Task: estimate the GGA-PBEsol result for LuAu2AgGa2 (P-3m1).
Answer: bulk modulus B 110 GPa

Task: estimate the optPBE-vdW result for ordered SiTe0.5S1.5 (Cm) (remark: doubtful).
Answer: orientationally averaged effective hole mass (harmonic average) 2.016 m_0

Task: estimate the r²SCAN result for NaRuPb2O6 (R3) (remark: without LO-TO splitting).
Answer: maximum zone-center phonon frequency (no LO-TO splitting) 604 cm-1

Task: estimate the PET-OMAD-S (machine-learned potential) result for Cs2Ca2AsP (P4mm).
Answer: lowest zone-centre optic mode frequency (negative when imaginary) 45.56 cm-1, orientation-averaged phonon thermal conductivity at 300 K 1.311 W/mK, κL perpendicular to c at 300 K 1.643 W/mK, lattice contribution to the c-axis thermal conductivity at 300 K 0.646 W/mK and isotropic average of the lattice thermal conductivity tensor at 300 K in the absence of isotopic disorder 1.323 W/mK

Task: estimate the HSE result for GaAl5As6 (Pmm2).
Answer: calculated minimum direct energy gap 2.112 eV

Q: What does WC give for Be2PN3 (Cmc21)?
A: The calculated minimum direct energy gap is 5.050 eV.

Task: estimate the HSE result for InAl3N2As2 (P3m1) (at 5 GPa) (remark: without LO-TO splitting).
Answer: maximum zone-center phonon frequency (no LO-TO splitting) 731 cm-1

Task: estimate the r²SCAN result for In2GaP2Sb (I-4m2) (at 2 GPa).
Answer: unit-cell parameter a 4.172 Å, lattice parameter c 17.81 Å, ρ 5.176 g/cm3, average nearest-neighbor distance 2.514 Å, shortest bond length from Sb to its first coordination sphere 2.736 Å and d_max from Sb to its first coordination shell 2.736 Å

Task: estimate the MS2 result for LiHfPdAl (F-43m).
Answer: calculated band gap 0.79 eV

Task: estimate the r²SCAN result for InHCl2 (R-3m).
Answer: calculated band gap 3.11 eV

Q: What does WC give for TiCu2Al (F-43m) (on the lattice of TiCu2Ga)?
A: The DOS within ~0.2 eV of EF is 0.576 states/eV per atom and the mean Fermi speed is 3.334 10⁵ m/s.

Q: What does r2SCAN-L give for Ta3ZrN4 (P-6m2) (cell parameters taken from Ta3NbN4)?
A: The DOS within ~0.2 eV of EF is 0.269 states/eV per atom.

Task: estimate the r²SCAN result for Hf3ZrC (Pm-3m) (remark: without LO-TO splitting).
Answer: maximum zone-center phonon frequency (no LO-TO splitting) 489 cm-1

Task: estimate the r2SCAN+SOC result for Hf3TiAl2C2 (P3m1).
Answer: heat of formation -0.79 eV atom⁻¹

Q: What does N12 give for WPt3 (Pm-3m)?
A: The DOS within ~0.2 eV of EF is 1.644 states/eV per atom and the mean Fermi speed is 2.800 10⁵ m/s.

Task: estimate the rVV10 result for Pt3MoSe2Te6 (P3m1).
Answer: volume per atom 25.9 Å³ per atom

Q: What does r²SCAN give for La2AuZnAg2 (Cm)?
A: The DOS within ~0.4 eV of EF is 0.697 states/eV per atom and the Γ-point frequency of the computational cell's topmost phonon branch is 172.6 cm-1.

Task: estimate the WC result for TiPtAu (P4/nmm).
Answer: calculated band gap 0.00 eV

Q: What does LDA give for Cs2K2TiTe4 (C222) (remark: doubtful: it includes the strain energy of another functional's geometry)?
A: The heat of formation is -0.87 eV atom⁻¹.

Q: What does vdW-DF3-opt2 give for PbCdBr2I2 (C2/m)?
A: The volume per atom is 35.6 Å³ per atom.

Task: estimate the r²SCAN result for YZnSn2 (P4/nmm) (+1% biaxial strain in the (001) plane, other dimensions held) (remark: without LO-TO splitting).
Answer: maximum zone-center phonon frequency (no LO-TO splitting) 174 cm-1

Q: What does MS1 give for WTa2Mo6 (P-31m)?
A: The volume per atom is 16.0 Å³ per atom.

Task: estimate the GGA-PBEsol result for Sc2CuSn (F-43m).
Answer: lowest zone-centre optic mode frequency (negative when imaginary) 53.12 cm-1

Task: estimate the HSE06+D3(BJ) result for InGa7Se6S2 (P3m1).
Answer: calculated band gap 1.81 eV